We ran r²SCAN+U on LiMgFeO3 in Imm2 and found that its net moment is 0.00 μB per atom.

We ran r²SCAN+U on Mg5Ni2O8 in P42/mmc and found that its net moment is 0.00 μB per atom.